First-principles data

| Compound | System | Functional | Remark | Frozen-atom removal energy (to take neutral F far away with every atom frozen) [eV] |
|---|---|---|---|---|
| initially bare Si(100), with buckled dimers (p(2×2)), then modified (added HF: 5.1 per nm²) | recoil ejection of F from the surface, kick along the outward normal to the F atom, which has 1 F-Si bond to the surface and is outermost, 1.18 nm² cell at 0 K | RPBE on r²SCAN geometries | the same calculation in r2SCAN missed its lab check on differences between elements' cohesive energies | 5.91 |